Relaxed structures from a DFT study of Mn on Au's site at the 1/2⟨110⟩ edge dislocation in Au (Fm-3m)

They can include metastable forms and reference structures, such as a clean host or a free molecule. Learned potentials proposed many of the starting structures, and made any amorphous part.

The defect in the dipole's cell (Au743Mn, net moment 4.2 μB), relaxed in PBEsol with the first 502 atoms held:
744
Lattice="45.2454 0 0 0.075 28.1256 2.5003 0 0 10.0012" pbc="T T T"
Au 8.725 1.284 0.74
Au 23.876 1.319 0.722
Au 11.742 1.388 0.701
Au 14.77 1.437 0.68
Au 17.816 1.442 0.676
Au 20.855 1.407 0.688
Au 36.059 7.801 0.727
Au 38.954 7.782 0.73
Au 41.85 7.791 0.73
Au 44.748 7.834 0.726
Au 2.397 7.917 0.72
Au 30.279 7.947 0.721
Au 33.164 7.853 0.723
Au 5.265 8.04 0.729
Au 27.429 8.082 0.746
Au 2.692 1.002 0.824
Au 5.706 1.143 0.784
Au 26.898 1.184 0.766
Au 8.085 8.195 0.786
Au 24.631 8.24 0.828
Au 41.935 0.827 0.868
Au 44.934 0.892 0.854
Au 10.857 8.327 0.906
Au 21.872 8.342 0.965
Au 19.122 8.338 1.106
Au 13.607 8.359 1.054
Au 16.362 8.323 1.15
Au 13.216 3.692 1.431
Au 16.287 3.703 1.404
Au 19.368 3.695 1.414
Au 7.133 3.493 1.539
Au 25.469 3.533 1.517
Au 10.166 3.622 1.484
Au 22.427 3.647 1.46
Au 37.453 3.122 1.637
Au 40.42 3.116 1.639
Au 1.121 3.234 1.616
Au 34.482 3.171 1.627
Au 43.388 3.154 1.634
Au 31.498 3.261 1.604
Au 4.117 3.352 1.584
Au 28.494 3.389 1.567
Au 0.866 10.234 1.57
Au 43.256 10.17 1.56
Au 3.706 10.35 1.588
Au 6.524 10.511 1.628
Au 26.188 10.561 1.65
Au 9.333 10.673 1.691
Au 23.378 10.706 1.72
Au 3.58 17.543 1.659
Au 6.395 17.71 1.705
Au 9.23 17.838 1.727
Au 12.082 17.915 1.736
Au 14.941 17.947 1.742
Au 17.8 17.95 1.741
Au 20.657 17.926 1.733
Au 12.148 10.764 1.77
Au 14.959 10.774 1.836
Au 17.758 10.766 1.849
Au 20.563 10.766 1.799
Au 14.734 5.961 2.128
Au 17.836 5.956 2.11
Au 11.62 5.932 2.216
Au 20.948 5.943 2.174
Au 27.104 5.74 2.337
Au 8.536 5.837 2.303
Au 24.056 5.868 2.272
Au 38.944 5.437 2.425
Au 33.065 5.519 2.405
Au 36.009 5.46 2.419
Au 41.877 5.451 2.424
Au 44.818 5.5 2.414
Au 2.53 5.586 2.391
Au 30.101 5.614 2.378
Au 5.511 5.705 2.356
Au 44.653 12.575 2.41
Au 2.242 12.672 2.435
Au 22.379 27.209 2.439
Au 13.37 27.258 2.431
Au 16.373 27.289 2.425
Au 19.377 27.273 2.427
Au 5.064 12.825 2.466
Au 7.881 12.995 2.504
Au 24.837 13.035 2.514
Au 10.707 13.117 2.546
Au 2.024 19.863 2.49
Au 4.35 26.916 2.527
Au 7.366 27.061 2.485
Au 25.385 27.099 2.469
Au 10.372 27.181 2.451
Au 22.01 13.134 2.558
Au 13.537 13.169 2.586
Au 16.361 13.175 2.608
Au 19.182 13.169 2.596
Au 4.832 20.02 2.564
Au 7.691 20.152 2.58
Au 10.581 20.245 2.574
Au 13.479 20.298 2.568
Au 16.376 20.317 2.565
Au 19.271 20.307 2.564
Au 22.166 20.265 2.566
Au 1.331 26.782 2.569
Au 10.233 1.343 3.22
Au 25.387 1.255 3.243
Au 13.253 1.419 3.188
Au 16.292 1.444 3.176
Au 19.338 1.43 3.18
Au 22.366 1.37 3.203
Au 34.611 7.822 3.225
Au 37.507 7.788 3.229
Au 40.402 7.783 3.231
Au 43.299 7.808 3.229
Au 0.952 7.87 3.223
Au 31.719 7.895 3.221
Au 3.836 7.973 3.221
Au 28.848 8.009 3.228
Au 6.682 8.115 3.25
Au 1.189 0.941 3.341
Au 4.198 1.07 3.305
Au 7.216 1.216 3.263
Au 26.023 8.162 3.279
Au 9.475 8.27 3.34
Au 0.808 15.003 3.265
Au 3.63 15.142 3.306
Au 6.448 15.313 3.343
Au 43.435 0.854 3.363
Au 23.248 8.304 3.393
Au 9.273 15.454 3.371
Au 12.109 15.536 3.394
Au 20.619 15.545 3.396
Au 23.454 15.48 3.37
Au 14.947 15.566 3.411
Au 17.783 15.567 3.412
Au 6.047 22.423 3.434
Au 9.021 22.534 3.402
Au 11.973 22.612 3.381
Au 20.78 22.63 3.375
Au 14.911 22.654 3.371
Au 17.844 22.66 3.369
Au 12.233 8.358 3.48
Au 20.498 8.352 3.541
Au 3.036 22.29 3.481
Au 14.983 8.34 3.616
Au 17.743 8.322 3.647
Au 14.748 3.701 3.913
Au 17.829 3.701 3.905
Au 20.9 3.68 3.934
Au 26.984 3.461 4.044
Au 8.648 3.562 4.013
Au 23.95 3.597 3.988
Au 11.689 3.666 3.956
Au 35.969 3.141 4.133
Au 38.937 3.113 4.139
Au 41.903 3.13 4.138
Au 32.992 3.211 4.118
Au 44.876 3.189 4.128
Au 2.616 3.289 4.102
Au 29.999 3.321 4.088
Au 5.622 3.421 4.063
Au 41.827 10.155 4.056
Au 44.685 10.196 4.064
Au 2.288 10.285 4.078
Au 5.117 10.426 4.105
Au 27.593 10.475 4.123
Au 2.176 17.46 4.127
Au 7.929 10.596 4.157
Au 24.784 10.642 4.183
Au 10.74 10.73 4.23
Au 4.986 17.629 4.186
Au 7.81 17.78 4.218
Au 10.655 17.883 4.233
Au 13.511 17.936 4.24
Au 19.228 17.942 4.238
Au 22.084 17.901 4.227
Au 16.371 17.952 4.243
Au 4.433 24.638 4.248
Au 7.445 24.777 4.207
Au 10.434 24.886 4.177
Au 22.317 24.912 4.167
Au 13.409 24.956 4.161
Au 16.376 24.985 4.156
Au 19.343 24.97 4.157
Au 21.971 10.748 4.261
Au 13.555 10.776 4.307
Au 19.159 10.769 4.331
Au 1.404 24.503 4.301
Au 16.359 10.767 4.351
Au 16.286 5.958 4.608
Au 19.389 5.955 4.633
Au 22.508 5.913 4.725
Au 13.179 5.955 4.667
Au 7.017 5.772 4.833
Au 25.588 5.808 4.809
Au 10.07 5.893 4.764
Au 37.477 5.444 4.924
Au 40.41 5.44 4.926
Au 1.049 5.539 4.904
Au 34.539 5.485 4.914
Au 43.346 5.471 4.921
Au 4.016 5.642 4.875
Au 31.586 5.562 4.893
Au 28.608 5.674 4.86
Au 0.826 12.616 4.923
Au 11.871 27.226 4.939
Au 20.878 27.247 4.931
Au 14.871 27.28 4.927
Au 17.875 27.287 4.926
Au 3.654 12.743 4.95
Au 6.472 12.912 4.985
Au 9.293 13.065 5.025
Au 23.424 13.094 5.036
Au 3.421 19.942 5.036
Au 2.84 26.845 5.049
Au 5.859 26.99 5.006
Au 8.871 27.126 4.967
Au 23.88 27.16 4.952
Au 12.122 13.151 5.067
Au 14.95 13.175 5.101
Au 17.771 13.173 5.106
Au 20.595 13.158 5.079
Au 6.256 20.09 5.077
Au 9.134 20.204 5.078
Au 12.03 20.277 5.071
Au 14.928 20.312 5.066
Au 17.823 20.316 5.064
Au 20.719 20.291 5.065
Au 45.068 26.729 5.089
Au 8.725 1.284 5.741
Au 23.876 1.319 5.722
Au 11.742 1.388 5.702
Au 14.77 1.437 5.68
Au 17.816 1.442 5.676
Au 20.855 1.407 5.689
Au 36.059 7.801 5.728
Au 38.954 7.782 5.73
Au 41.85 7.791 5.731
Au 44.748 7.834 5.727
Au 2.397 7.917 5.721
Au 30.279 7.947 5.722
Au 33.164 7.853 5.723
Au 5.265 8.04 5.729
Au 27.429 8.082 5.746
Au 2.692 1.002 5.825
Au 5.706 1.143 5.785
Au 26.898 1.184 5.767
Au 8.085 8.195 5.787
Au 24.631 8.24 5.829
Au 2.22 15.065 5.786
Au 5.039 15.228 5.826
Au 41.935 0.827 5.868
Au 44.934 0.892 5.855
Au 10.857 8.327 5.907
Au 7.859 15.39 5.858
Au 10.69 15.503 5.884
Au 22.037 15.52 5.884
Au 13.528 15.556 5.904
Au 16.365 15.569 5.914
Au 19.2 15.56 5.907
Au 7.538 22.482 5.917
Au 10.499 22.578 5.89
Au 13.443 22.638 5.875
Au 19.311 22.649 5.871
Au 22.252 22.601 5.881
Au 16.378 22.661 5.87
Au 21.872 8.342 5.966
Au 1.511 22.229 6.014
Au 4.548 22.358 5.955
Au 19.122 8.338 6.106
Au 13.607 8.359 6.054
Au 16.362 8.323 6.15
Au 13.216 3.692 6.431
Au 16.287 3.703 6.404
Au 19.368 3.695 6.415
Au 7.133 3.493 6.54
Au 25.469 3.533 6.517
Au 10.166 3.622 6.485
Au 22.427 3.648 6.46
Au 37.453 3.122 6.637
Au 40.42 3.116 6.64
Au 1.121 3.234 6.617
Au 34.482 3.171 6.628
Au 43.388 3.154 6.635
Au 31.498 3.261 6.605
Au 4.117 3.352 6.585
Au 28.494 3.389 6.568
Au 0.866 10.234 6.57
Au 43.256 10.17 6.56
Au 3.706 10.35 6.589
Au 6.524 10.511 6.628
Au 26.188 10.561 6.65
Au 9.333 10.673 6.692
Au 23.378 10.706 6.721
Au 3.58 17.543 6.66
Au 6.395 17.71 6.705
Au 9.23 17.838 6.727
Au 12.082 17.915 6.737
Au 14.941 17.947 6.742
Au 17.8 17.95 6.742
Au 20.657 17.926 6.733
Au 5.942 24.71 6.727
Au 8.942 24.836 6.69
Au 11.923 24.926 6.667
Au 20.829 24.947 6.661
Au 23.809 24.867 6.678
Au 14.893 24.976 6.658
Au 17.859 24.983 6.656
Au 12.148 10.764 6.77
Au 14.959 10.774 6.837
Au 17.758 10.766 6.85
Au 20.563 10.766 6.8
Au 2.92 24.567 6.774
Au 14.734 5.961 7.129
Au 17.836 5.956 7.11
Au 11.62 5.933 7.217
Au 20.948 5.943 7.175
Au 27.104 5.74 7.338
Au 8.536 5.837 7.304
Au 24.056 5.868 7.272
Au 38.944 5.437 7.426
Au 33.065 5.519 7.405
Au 36.009 5.46 7.42
Au 41.877 5.451 7.425
Au 44.818 5.5 7.414
Au 2.53 5.586 7.392
Au 30.101 5.614 7.378
Au 5.511 5.705 7.356
Au 44.653 12.575 7.411
Au 2.242 12.672 7.436
Au 22.379 27.209 7.44
Au 13.37 27.258 7.432
Au 16.373 27.289 7.426
Au 19.377 27.273 7.427
Au 5.064 12.825 7.467
Au 7.881 12.995 7.505
Au 24.837 13.035 7.515
Au 10.707 13.117 7.547
Au 2.024 19.863 7.491
Au 4.35 26.916 7.527
Au 7.366 27.061 7.486
Au 25.385 27.099 7.47
Au 10.372 27.181 7.452
Au 22.01 13.134 7.559
Au 13.537 13.169 7.587
Au 16.361 13.175 7.608
Au 19.182 13.169 7.597
Au 4.832 20.02 7.564
Au 7.691 20.152 7.581
Au 10.581 20.245 7.575
Au 13.479 20.298 7.568
Au 16.376 20.317 7.565
Au 19.271 20.307 7.565
Au 22.166 20.265 7.567
Au 1.331 26.782 7.57
Au 10.233 1.343 8.22
Au 25.387 1.255 8.244
Au 13.253 1.419 8.188
Au 16.292 1.444 8.177
Au 19.338 1.43 8.18
Au 22.366 1.37 8.203
Au 34.611 7.822 8.226
Au 37.507 7.788 8.23
Au 40.402 7.783 8.231
Au 43.299 7.808 8.229
Au 0.952 7.87 8.224
Au 31.719 7.895 8.221
Au 3.836 7.973 8.222
Au 28.848 8.009 8.229
Au 1.189 0.941 8.341
Au 4.198 1.07 8.306
Au 7.216 1.216 8.263
Au 6.682 8.115 8.25
Au 26.023 8.162 8.279
Au 9.475 8.27 8.34
Au 0.808 15.003 8.265
Au 3.63 15.142 8.307
Au 6.448 15.313 8.344
Au 43.435 0.854 8.364
Au 23.248 8.304 8.393
Au 9.273 15.454 8.372
Au 12.109 15.536 8.395
Au 20.619 15.545 8.397
Au 23.454 15.48 8.37
Au 14.947 15.566 8.411
Au 17.783 15.567 8.413
Au 6.047 22.423 8.435
Au 9.021 22.534 8.402
Au 11.973 22.612 8.381
Au 20.78 22.63 8.375
Au 14.911 22.654 8.372
Au 17.844 22.66 8.37
Au 12.233 8.358 8.481
Au 20.498 8.352 8.541
Au 3.036 22.29 8.481
Au 14.983 8.34 8.616
Au 17.743 8.322 8.647
Au 14.749 3.701 8.913
Au 17.829 3.701 8.905
Au 20.9 3.68 8.934
Au 26.984 3.461 9.044
Au 8.648 3.562 9.013
Au 23.95 3.597 8.989
Au 11.689 3.666 8.957
Au 35.969 3.141 9.134
Au 38.937 3.113 9.139
Au 41.903 3.13 9.139
Au 32.992 3.211 9.118
Au 44.876 3.189 9.128
Au 2.616 3.289 9.102
Au 29.999 3.321 9.088
Au 5.622 3.421 9.064
Au 41.827 10.155 9.056
Au 44.685 10.196 9.065
Au 2.288 10.285 9.078
Au 5.117 10.426 9.106
Au 27.593 10.475 9.123
Au 2.176 17.46 9.128
Au 7.928 10.596 9.157
Au 24.784 10.642 9.183
Au 10.74 10.73 9.23
Au 4.986 17.629 9.186
Au 7.81 17.78 9.219
Au 10.655 17.883 9.233
Au 13.511 17.936 9.24
Au 19.228 17.942 9.238
Au 22.084 17.901 9.227
Au 16.371 17.952 9.243
Au 4.433 24.638 9.249
Au 7.445 24.777 9.207
Au 10.434 24.886 9.177
Au 22.317 24.912 9.168
Au 13.409 24.956 9.161
Au 16.376 24.985 9.156
Au 19.343 24.97 9.158
Au 21.971 10.748 9.261
Au 13.555 10.776 9.308
Au 19.159 10.769 9.332
Au 1.404 24.503 9.301
Au 16.359 10.767 9.352
Au 16.286 5.958 9.609
Au 19.389 5.955 9.633
Au 22.508 5.913 9.726
Au 13.179 5.955 9.667
Au 7.017 5.772 9.833
Au 25.588 5.808 9.81
Au 10.07 5.893 9.765
Au 37.477 5.444 9.924
Au 40.41 5.44 9.926
Au 1.049 5.539 9.905
Au 34.539 5.485 9.914
Au 43.346 5.471 9.921
Au 4.016 5.642 9.875
Au 31.586 5.562 9.893
Au 28.608 5.674 9.86
Au 0.826 12.616 9.923
Au 11.871 27.226 9.94
Au 20.878 27.247 9.932
Au 14.871 27.28 9.928
Au 17.875 27.287 9.926
Au 3.654 12.743 9.951
Au 6.472 12.912 9.985
Au 9.293 13.065 10.026
Au 23.424 13.094 10.037
Au 3.421 19.942 10.036
Au 2.84 26.845 10.049
Au 5.859 26.99 10.006
Au 8.871 27.126 9.967
Au 23.88 27.16 9.953
Au 12.122 13.151 10.068
Au 14.95 13.175 10.101
Au 17.771 13.173 10.107
Au 20.595 13.158 10.08
Au 6.256 20.09 10.078
Au 9.134 20.204 10.079
Au 12.03 20.277 10.071
Au 14.928 20.312 10.066
Au 17.823 20.316 10.065
Au 20.719 20.291 10.066
Au 45.068 26.729 10.089
Au 2.22 15.065 10.787
Au 5.039 15.228 10.826
Au 7.859 15.39 10.859
Au 10.69 15.503 10.884
Au 22.037 15.52 10.884
Au 13.528 15.556 10.905
Au 16.365 15.569 10.915
Au 19.2 15.56 10.907
Au 7.538 22.482 10.917
Au 10.499 22.578 10.89
Au 13.443 22.638 10.875
Au 19.311 22.649 10.872
Au 22.252 22.601 10.882
Au 16.378 22.661 10.87
Au 1.511 22.229 11.014
Au 4.548 22.358 10.956
Au 5.941 24.71 11.727
Au 8.942 24.836 11.691
Au 11.923 24.926 11.668
Au 20.829 24.947 11.661
Au 23.809 24.867 11.679
Au 14.893 24.976 11.658
Au 17.859 24.983 11.656
Au 2.92 24.567 11.774
Au 32.927 0.914 0.845
Au 29.919 1.036 0.81
Au 35.926 0.839 0.863
Au 38.931 0.809 0.869
Au 40.397 10.148 1.552
Au 34.683 10.189 1.56
Au 37.539 10.155 1.552
Au 31.835 10.265 1.574
Au 29.002 10.393 1.601
Au 0.77 17.393 1.59
Au 31.969 17.424 1.585
Au 29.163 17.586 1.652
Au 26.346 17.748 1.695
Au 23.509 17.863 1.719
Au 38.987 19.783 2.132
Au 41.749 19.745 2.214
Au 36.221 19.773 2.161
Au 33.5 19.765 2.34
Au 38.978 12.532 2.379
Au 41.814 12.536 2.389
Au 33.308 12.604 2.41
Au 36.143 12.551 2.388
Au 30.477 12.711 2.44
Au 44.502 19.75 2.359
Au 27.657 12.874 2.474
Au 30.734 19.899 2.479
Au 28.405 26.954 2.511
Au 27.922 20.058 2.554
Au 25.058 20.183 2.568
Au 34.443 26.704 2.597
Au 37.476 26.66 2.619
Au 40.525 26.656 2.619
Au 43.558 26.691 2.604
Au 31.428 26.809 2.556
Au 37.574 14.931 3.188
Au 40.395 14.924 3.19
Au 43.222 14.935 3.221
Au 34.751 14.958 3.217
Au 31.424 0.971 3.33
Au 28.41 1.107 3.288
Au 31.924 15.035 3.262
Au 29.103 15.187 3.304
Au 26.283 15.355 3.34
Au 37.427 0.817 3.368
Au 40.433 0.812 3.37
Au 34.426 0.87 3.358
Au 26.702 22.459 3.42
Au 23.729 22.562 3.391
Au 32.775 22.198 3.528
Au 29.709 22.325 3.465
Au 42.098 22.136 3.65
Au 45.214 22.181 3.557
Au 35.906 22.144 3.655
Au 38.995 22.142 3.695
Au 38.992 17.335 3.941
Au 36.19 17.338 3.963
Au 41.793 17.321 3.974
Au 33.38 17.372 4.041
Au 38.968 10.148 4.052
Au 33.257 10.219 4.066
Au 36.11 10.166 4.055
Au 30.416 10.321 4.086
Au 44.607 17.347 4.051
Au 30.569 17.502 4.123
Au 27.758 17.671 4.177
Au 24.93 17.812 4.21
Au 28.319 24.677 4.233
Au 25.307 24.812 4.193
Au 34.39 24.427 4.345
Au 31.353 24.529 4.282
Au 37.456 24.4 4.392
Au 40.539 24.395 4.391
Au 43.604 24.415 4.355
Au 37.612 19.772 4.652
Au 40.37 19.766 4.662
Au 34.867 19.747 4.778
Au 43.126 19.734 4.786
Au 37.56 12.535 4.882
Au 40.396 12.53 4.882
Au 43.234 12.549 4.899
Au 31.892 12.647 4.926
Au 34.725 12.566 4.9
Au 0.636 19.794 4.931
Au 32.118 19.825 4.934
Au 29.066 12.788 4.957
Au 26.248 12.96 4.994
Au 29.336 19.982 5.031
Au 29.919 26.879 5.033
Au 26.894 27.029 4.989
Au 26.495 20.126 5.065
Au 23.615 20.229 5.069
Au 35.955 26.678 5.109
Au 39 26.654 5.12
Au 42.045 26.668 5.115
Au 32.935 26.753 5.08
Au 36.163 14.936 5.701
Au 38.985 14.924 5.686
Au 41.807 14.925 5.703
Au 33.336 14.986 5.741
Au 44.637 14.96 5.743
Au 32.928 0.914 5.846
Au 29.918 1.036 5.811
Au 30.512 15.104 5.785
Au 27.694 15.274 5.823
Au 35.928 0.839 5.864
Au 38.93 0.807 5.87
Au 24.871 15.425 5.856
Au 28.202 22.396 5.941
Au 25.212 22.515 5.903
Au 31.242 22.261 6.001
Au 34.319 22.163 6.084
Au 43.657 22.15 6.106
Au 37.436 22.134 6.192
Au 40.547 22.136 6.181
Au 37.591 17.331 6.445
Au 34.784 17.338 6.499
Au 40.39 17.327 6.45
Au 43.198 17.324 6.51
Au 40.398 10.147 6.553
Au 34.683 10.188 6.562
Au 37.538 10.154 6.554
Au 31.835 10.264 6.576
Au 29.002 10.392 6.602
Au 0.77 17.393 6.591
Au 31.973 17.428 6.587
Au 29.164 17.585 6.653
Au 26.348 17.748 6.697
Au 23.51 17.863 6.72
Au 26.81 24.748 6.711
Au 45.129 24.45 6.829
Au 32.871 24.476 6.82
Au 29.835 24.603 6.757
Au 35.916 24.4 6.874
Au 38.993 24.393 6.892
Au 42.073 24.399 6.878
Au 38.986 19.776 7.148
Au 36.224 19.742 7.228
Au 41.748 19.744 7.215
Au 38.978 12.529 7.38
Au 41.814 12.536 7.389
Au 33.308 12.607 7.414
Au 36.142 12.553 7.391
Au 30.478 12.711 7.441
Au 33.51 19.775 7.399
Au 44.501 19.75 7.361
Au 27.657 12.874 7.475
Au 30.737 19.901 7.494
Au 28.405 26.955 7.511
Au 27.923 20.059 7.554
Au 25.059 20.183 7.57
Au 34.447 26.706 7.6
Au 37.474 26.658 7.616
Au 40.523 26.655 7.619
Au 43.558 26.691 7.605
Au 31.427 26.812 7.559
Au 37.574 14.935 8.19
Au 40.393 14.924 8.191
Au 43.221 14.936 8.222
Au 34.751 14.971 8.223
Au 31.425 0.969 8.33
Au 28.41 1.108 8.29
Au 31.925 15.045 8.264
Au 29.104 15.188 8.305
Au 26.284 15.356 8.34
Au 37.429 0.818 8.369
Au 40.433 0.811 8.37
Au 34.427 0.87 8.358
Au 26.699 22.459 8.419
Au 23.729 22.562 8.391
Au 29.716 22.328 8.463
Au 32.809 22.215 8.559
Au 45.213 22.181 8.557
Au 35.863 22.097 8.664
Au 39.001 22.14 8.687
Au 42.1 22.136 8.652
Au 38.985 17.341 8.939
Au 41.79 17.322 8.975
Au 36.181 17.374 8.979
Au 38.968 10.149 9.053
Au 33.258 10.222 9.068
Au 36.11 10.169 9.057
Au 30.416 10.323 9.087
Au 44.606 17.346 9.05
Au 33.391 17.415 9.05
Au 30.573 17.506 9.123
Au 27.76 17.672 9.179
Au 24.931 17.812 9.21
Au 28.319 24.676 9.232
Au 25.306 24.812 9.193
Au 31.352 24.532 9.287
Au 34.412 24.427 9.359
Au 37.448 24.391 9.378
Au 40.537 24.395 9.39
Au 43.604 24.415 9.356
Au 37.565 19.785 9.659
Au 40.367 19.766 9.662
Mn 34.865 19.736 9.783
Au 43.127 19.734 9.786
Au 37.56 12.54 9.883
Au 40.395 12.531 9.883
Au 43.234 12.55 9.899
Au 34.725 12.575 9.9
Au 31.893 12.653 9.926
Au 0.638 19.794 9.931
Au 32.166 19.841 9.926
Au 29.066 12.788 9.957
Au 26.248 12.959 9.994
Au 29.337 19.982 10.027
Au 29.916 26.88 10.035
Au 26.894 27.029 9.99
Au 26.492 20.126 10.066
Au 23.612 20.229 10.069
Au 32.939 26.748 10.08
Au 35.963 26.679 10.114
Au 38.998 26.651 10.12
Au 42.044 26.668 10.114
Au 36.163 14.948 10.7
Au 38.984 14.928 10.684
Au 41.807 14.925 10.704
Au 33.339 14.999 10.739
Au 44.637 14.96 10.743
Au 30.512 15.105 10.783
Au 27.694 15.273 10.824
Au 24.871 15.425 10.856
Au 28.198 22.394 10.937
Au 25.212 22.515 10.905
Au 31.225 22.259 10.995
Au 34.362 22.11 11.084
Au 43.658 22.15 11.107
Au 40.545 22.137 11.18
Au 37.454 22.155 11.176
Au 40.391 17.329 11.449
Au 37.597 17.337 11.451
Au 43.2 17.324 11.511
Au 34.79 17.373 11.485
Au 26.81 24.748 11.711
Au 45.129 24.45 11.83
Au 32.876 24.46 11.81
Au 29.832 24.602 11.758
Au 35.915 24.403 11.877
Au 38.997 24.398 11.894
Au 42.074 24.399 11.877
